## LiNi8Ga3O16 (Pm), (001) surface
r²SCAN results
*OH adsorption energy ΔE from r2SCAN: 1.02 eV
*OOH adsorption energy ΔE from r2SCAN: 3.95 eV
r2SCAN adsorption energy difference (OH minus OOH): -2.93 eV

## rhombohedral Zr3P2SeI (R3m, no. 160)
r²SCAN+D4 results
exfoliation energy: 18.7 meV/Å^2
E_exf (no vdW term): 8.3 meV/Å^2

## triclinic Mo5PtLi12O24 (P1, no. 1), (01-1) facet
r²SCAN results
surface energy: 0.5 J/m2

## tetragonal PaInO4 (I41/a, no. 88), neutral O vacancy
r²SCAN results
total magnetic moment change ΔM upon vacancy formation: 0.00 μ_B

## gamma-V2Cu2O7
r²SCAN+U results
density: 4.22 g/cm³
energy above the convex hull of competing phases: 6 meV per atom
measured: V2Cu2O7 (β (ziesite), C2/c): density = 3.86 g/cm³ (measured specific gravity, synthetic)

## cubic SnPtSi (F-43m, no. 216)
r²SCAN results
bulk modulus K: 128 GPa

## Tl2UCl5 (Pnma)
r²SCAN+rVV10 results
density: 6.12 g/cm³
energy above the convex hull of competing phases: -23 meV per atom
cohesive energy per atom: 3.97 eV atom⁻¹

## LuPaO4 (R-3m)
HSE results
calculated energy gap: 4.8 eV

## monoclinic CsC7Bi3 (Pc, no. 7)
r²SCAN+rVV10 results
total magnetic moment per atom: 0.0 μB/atom

## trigonal ReCu2Cl6 (P321, no. 150)
r²SCAN+rVV10 results
largest atomic magnetic moment: 1.72 μ_B
μ_0M: 0.00 T
min(E_non-FM) − E_FM: -22 meV per magnetic atom

## trigonal Zn3BeSr2P4 (P-3m1, no. 164)
r²SCAN results
total magnetic moment per atom: 0.0 μB/atom

## TaNbO2I4 (Pmn21)
HSE results
volume: 30 Å3/atom